Computed values

According to r²SCAN+U, CaVO3 (space group C2/c) has an n-type DOS effective mass of 1.1 mₑ, an electron effective density of states (Nc) at 300 K of 3e+19 cm⁻³, a hole mass of 4.4 mₑ, an effective hole mass for density of states calculations of 17 mₑ and a Nv at 300 K of 1.8e+21 cm⁻³.
At the r²SCAN+U level, Fe₃(AsO₄)₂(O₂)₄ (space group P1̄, No. 2) shows an n-type DOS effective mass of 8.3 mₑ, an electron effective density of states (Nc) at 300 K of 6e+20 cm⁻³, a gap to the next-higher conduction band in the same spin channel of 0.13 eV, a hole mass of 7.7 mₑ, an effective hole mass for density of states calculations of 8.3 mₑ and a Nv at 300 K of 6e+20 cm⁻³.
According to r²SCAN, RhAs₂O₆ (space group C2/m, No. 12) has an n-type DOS effective mass of 2.7 mₑ, an electron effective density of states (Nc) at 300 K of 1.1e+20 cm⁻³, a gap to the next-higher conduction band in the same spin channel of 0.52 eV, a hole mass of 4.2 mₑ, an effective hole mass for density of states calculations of 6.1 mₑ and a Nv at 300 K of 3.8e+20 cm⁻³.
At the r²SCAN+rVV10 level, Ba₆P₃Cl₂ (space group C2/m, No. 12) shows an n-type DOS effective mass of 1.5 mₑ, an electron effective density of states (Nc) at 300 K of 4.5e+19 cm⁻³, a gap to the next-higher conduction band in the same spin channel of 0.24 eV, a hole mass of 4.5 mₑ, an effective hole mass for density of states calculations of 8.4 mₑ and a Nv at 300 K of 6.1e+20 cm⁻³.
At the r²SCAN level, BaBi(PO₄)₂ (space group P3̄, No. 147) shows an n-type DOS effective mass of 3.3 mₑ, an electron effective density of states (Nc) at 300 K of 1.5e+20 cm⁻³, a hole mass of 26 mₑ, an effective hole mass for density of states calculations of 22 mₑ, a Nv at 300 K of 2.5e+21 cm⁻³ and a ΔE to next VB (same spin) of 0.58 eV.
According to r²SCAN+U, Na₆MnF₁₂ (space group P1̄, No. 2) has an n-type DOS effective mass of 15 mₑ, an electron effective density of states (Nc) at 300 K of 1.5e+21 cm⁻³ and a separation between Ec↑ and Ec↓ of 2.59 eV.
According to r²SCAN, Fr₂BiF₆ (space group P3̄m1, No. 164) has an n-type DOS effective mass of 5.1 mₑ, an electron effective density of states (Nc) at 300 K of 2.9e+20 cm⁻³, a gap to the next-higher conduction band in the same spin channel of 5.00 eV, an effective hole mass for density of states calculations of 15 mₑ and a Nv at 300 K of 1.4e+21 cm⁻³.
At the r²SCAN+U level, NaCoCl4 (space group P-1) shows an n-type DOS effective mass of 11 mₑ, an electron effective density of states (Nc) at 300 K of 8.8e+20 cm⁻³, an effective hole mass for density of states calculations of 10 mₑ and a Nv at 300 K of 8.1e+20 cm⁻³.
At the r²SCAN+U level, Ti₂O₂F₃ (space group Cc, No. 9) shows an n-type DOS effective mass of 2.6 mₑ, an electron effective density of states (Nc) at 300 K of 1.1e+20 cm⁻³, a gap to the next-higher conduction band in the same spin channel of 0.07 eV, a separation between Ec↑ and Ec↓ of 0.09 eV, a hole mass of 9.4 mₑ and an effective hole mass for density of states calculations of 6.8 mₑ.
According to r²SCAN+rVV10, Cs₆Cl₅ (space group C2/m, No. 12) has an n-type DOS effective mass of 2.7 mₑ, an electron effective density of states (Nc) at 300 K of 1.1e+20 cm⁻³, a gap to the next-higher conduction band in the same spin channel of 0.41 eV, a hole mass of 3.0 mₑ, an effective hole mass for density of states calculations of 2.7 mₑ and a Nv at 300 K of 1.1e+20 cm⁻³.